DFT results

With SCAN, we obtain for a (100)-oriented HfCo2Si2 surface [I4/mmm] (5.5 Å film) a work function of 4.65 eV.